DFT results

LiTaO₃ (112̄0) on a ZnPdF₆ (112̄0) substrate was studied in r2SCAN+rVV10, where its ideal work of separation equals 1.27 J/m^2, its minimum interfacial distance equals 1.87 Å and its interfacial dipole equals -0.835 eV.

VIr₃ (110) on a ZrRu (110) substrate was studied in r2SCAN+rVV10, where its ideal work of separation equals 5.38 J/m^2, its minimum interfacial distance equals 2.62 Å and its contact potential Vc equals 0.467 eV.

Within r2SCAN+rVV10, Pnnm OsP2(101) on Pnnm FeP2(101) is found to have an ideal work of separation of 4.19 J/m^2, a minimum interfacial distance of 2.25 Å and an interfacial dipole of 0.319 eV.

CrN (100) on a ZrSiO₄ (110) substrate was studied in r2SCAN+rVV10, where its ideal work of separation equals 1.33 J/m^2, its minimum interfacial distance equals 1.88 Å and its interfacial dipole equals -1.04 eV.

Cmcm LaRh(010) on I4/mcm Fe2B(101) was studied in r2SCAN+rVV10, where its ideal work of separation equals 2.65 J/m^2, its minimum interfacial distance equals 2.18 Å and its contact potential Vc equals -1.29 eV.

Within r2SCAN+rVV10, Ga₂AsP (001) [zincblende (100)] on a c-BN (100) substrate is found to have an ideal work of separation of 1.41 J/m^2, a minimum interfacial distance of 1.89 Å and an interfacial dipole of -0.0715 eV.

Nb₃Se₄ (101̄0) on a SiO₂ (001) (I4̄2d) substrate was studied in r2SCAN+rVV10 (remark: this method failed a lab check: work of separation), where its ideal work of separation equals 1.44 J/m^2.

Within r2SCAN+rVV10, F-43m ZnS(100) on P42/nmc HfO2(100) is found to have an ideal work of separation of 1.24 J/m^2, a minimum interfacial distance of 1.95 Å and an interfacial dipole of 1.09 eV.

Within r2SCAN+rVV10, the BaO-ended BaSnO₃ (001) (cubic perovskite type)–Au (111) interface (remark: this method failed a lab check: a work of adhesion's change between two substrates) is found to have an ideal work of separation of 0.660 J/m^2, an adhesion work (no more than twice the surface energy of the metal) of 0.661 J/m^2 and a contact angle θ of 117 °.

InAs (110) on a BaPdS₂ (110) substrate was studied in r2SCAN+rVV10, where its ideal work of separation equals 0.524 J/m^2, its minimum interfacial distance equals 2.70 Å and its interfacial dipole equals 1.49 eV.

Within r2SCAN+rVV10, Cu (100) on a NbB (010) substrate, fit 2 is found to have an ideal work of separation of 3.71 J/m^2, a minimum interfacial distance of 2.36 Å and a contact potential Vc of 0.517 eV.

Within r2SCAN+rVV10, Ni(001) on BeO(10−10) (wurtzite structure) (remark: this method failed a lab check: a work of adhesion's change between two substrates) is found to have an ideal work of separation of 1.11 J/m^2, an adhesion work (no more than twice the surface energy of the metal) of 1.11 J/m^2 and a contact angle θ of 128 °. In experiments on Ni on BeO, the work of adhesion is 0.187 J/m² (liquid metal, hydrogen atmosphere, contact angle).